InGaZnO4 in a low-density amorphous state at 5.53 g/cm³, O vacancy holding one H (charge 0; as H on metal; the missing O was bonded to 2 In and 1 Zn; nearest metals Zn at 1.9 Å, In at 2.2 Å, In at 2.2 Å, In at 3.2 Å and Zn at 3.2 Å) by r2SCAN meta-GGA (remark: not checked against measurements; a learned potential made the glass; it may ionize in a larger cell; this form is never the stable one in HSE06) => standard deviation of the whole ESR pattern from In, Ga and H hyperfine splittings 882.0 mT, standard deviation of the whole ESR pattern from In, Ga and H hyperfine splittings (without the nucleus that adds most) 20.3 mT, participation ratio of the spin (as a share of a cell of about 170 atoms) 0.023